According to DFT (r2SCAN), NbMoRuCo (space group Pmmm, No. 47) (+1% biaxial strain parallel to (100)) has a density of states within about 0.2 eV of the Fermi level of 0.982 states/eV per atom and a mean Fermi velocity of 4.734 10⁵ m/s. At the DFT (LDA) level, W2Ir3Co3 (space group Amm2, No. 38) shows a density of states within about 0.2 eV of the Fermi level of 0.785 states/eV per atom and a largest spin moment on one atom of 0.000 μB. According to DFT-PBE, BaTiNi2Sb2 (space group R3m, No. 160) has a density of states within about 0.2 eV of the Fermi level of 0.426 states/eV per atom. According to DFT-PBEsol, MoSiC2 (space group P3m1) (at 12 GPa) has a density of states within about 0.2 eV of the Fermi level of 0.398 states/eV per atom. According to DFT-PBEsol, CuGeSTe (space group R3m, No. 160) has a density of states within about 0.2 eV of the Fermi level of 0.400 states/eV per atom and a mean Fermi velocity of 6.998 10⁵ m/s. According to DFT-PBEsol, NiAgAl2 (space group R3m, No. 160) has a density of states within about 0.2 eV of the Fermi level of 0.466 states/eV per atom and a mean Fermi velocity of 5.379 10⁵ m/s. According to AM05, RuNiAl4 (space group R-3m) has a density of states within about 0.2 eV of the Fermi level of 0.545 states/eV per atom. According to DFT-PBEsol, TiWO4 (space group I-4m2, No. 119) (-2.25% biaxial strain parallel to (001), zero out-of-plane strain) has a density of states within about 0.2 eV of the Fermi level of 0.248 states/eV per atom, an energy relative to the unstrained cell of 28.98 meV/atom and a mean in-plane stress, positive in tension of -20.05 GPa. According to PBEsol+D3(BJ), In2NSb (space group P3m1, No. 156) (remark: doubtful) has a density of states within about 0.2 eV of the Fermi level of 0.251 states/eV per atom and a mean Fermi velocity of 8.082 10⁵ m/s. According to DFT-PBEsol, monostrontium ruthenate (space group I4/mcm, No. 140) (-2.4% biaxial strain parallel to (100)) has a density of states within about 0.2 eV of the Fermi level of 0.598 states/eV per atom, a spin polarisation near the Fermi level of -18.04 % and a largest spin moment on one atom of 1.071 μB. In experiments on unstrained SrRuO3 (perovskite, Pnma), the ordered moment is 1.4 μB (for Ru, neutron diffraction). According to DFT-PBEsol, ThNi2Si2 (space group I4/mmm) has a density of states within about 0.2 eV of the Fermi level of 0.567 states/eV per atom, a shear modulus (Hill average) of 80.34 GPa, a Young's modulus (Hill average) of 207.3 GPa, an elastic constant C11 of 275.0 GPa, an elastic constant C12 of 103.6 GPa and an elastic constant C13 of 119.4 GPa. According to DFT-PBE, ZrTiGeSi3 (space group C2) (-3% biaxial strain in the (001) plane, other dimensions held) has a density of states within about 0.2 eV of the Fermi level of 0.353 states/eV per atom, an energy relative to the unstrained cell of 29.58 meV/atom and a mean in-plane stress, positive in tension of -10.73 GPa. At the LAK level, ReRu (space group P-3m1, No. 164) shows a density of states within about 0.2 eV of the Fermi level of 0.735 states/eV per atom and a mean Fermi velocity of 5.719 10⁵ m/s. According to DFT (r2SCAN), rock-salt lanthanum monoarsenide (space group Fm-3m, No. 225) (at a pressure of 4 GPa) (remark: doubtful) has a density of states within about 0.2 eV of the Fermi level of 0.049 states/eV per atom. According to DFT (LDA), In4N3As (space group Pmm2, No. 25) has a density of states within about 0.2 eV of the Fermi level of 0.101 states/eV per atom. According to DFT-PBEsol, BaGe2P2 (space group I4/mmm, No. 139) has a density of states within about 0.2 eV of the Fermi level of 0.372 states/eV per atom. According to MS2, MoC2 (space group P6222, No. 180) has a density of states within about 0.2 eV of the Fermi level of 0.352 states/eV per atom. According to optB86b-vdW, W3Mn3B4 (space group Amm2) has a density of states within about 0.2 eV of the Fermi level of 0.560 states/eV per atom, a spin polarisation near the Fermi level of 15.04 % and a largest spin moment on one atom of 1.894 μB. At the DFT-PBEsol level, HfZr2Ti2N5 (space group R-3m, No. 166) (-2% axial strain in the [0001] direction) shows a density of states within about 0.2 eV of the Fermi level of 0.349 states/eV per atom, an energy relative to the unstrained cell of 4.847 meV/atom and a uniaxial stress, positive in tension of -6.875 GPa. According to SCAN, WReS3Te (space group P3m1, No. 156) has a density of states within about 0.2 eV of the Fermi level of 0.351 states/eV per atom. At the DFT-PBE level, L12 Pt3Zn (same cell size and shape as Pt3Ag) shows a density of states within about 0.2 eV of the Fermi level of 0.979 states/eV per atom. At the DFT-PBEsol level, hexagonal close-packed nickel shows a density of states within about 0.2 eV of the Fermi level of 1.998 states/eV per atom, a mean Fermi velocity of 1.970 10⁵ m/s, a spin polarisation near the Fermi level of -83.21 %, a shear modulus (Hill average) of 87.30 GPa, a Young's modulus (Hill average) of 232.0 GPa and a largest spin moment on one atom of 0.643 μB. When Ni (Fm-3m) is measured, the shear modulus is 75.8 GPa (polycrystal, 293 K, soft) and the Young's modulus is 210 GPa (298 K). When Ni (fcc, Fm-3m) is measured, the ordered moment is 0.6 μB (for Ni, 0 K, neutron diffraction). According to DFT-PBE, Mn2NiCuSb2 (space group R3m) (+1.6% uniaxial strain along [0001], other dimensions held) has a density of states within about 0.2 eV of the Fermi level of 0.331 states/eV per atom, a spin polarisation near the Fermi level of 9.16 % and a largest spin moment on one atom of 4.016 μB. At the DFT-PBE level, PtNi3Ge4 (space group Pm, No. 6) (-1% biaxial strain parallel to (100)) shows a density of states within about 0.2 eV of the Fermi level of 0.342 states/eV per atom, an energy relative to the unstrained cell of 1.550 meV/atom and a mean in-plane stress, positive in tension of -1.710 GPa.